Simulation summary

- an O vacancy with added 2 F near the interface of amorphous SiO2 on amorphous InGaZnO4, 2.2 Å into the amorphous InGaZnO4 from interface 1: HSE06 (remark: one site in one model; a lower structure may be missing; not checked against measurements) passivation reaction energy referenced to F2 molecules, with the Fermi level at mid-gap of amorphous InGaZnO4 (negative = exothermic) -5.05 eV, ΔE for passivation by 2 HF with H2 released, negative if exothermic, E_F at mid-gap of a-InGaZnO4 0.76 eV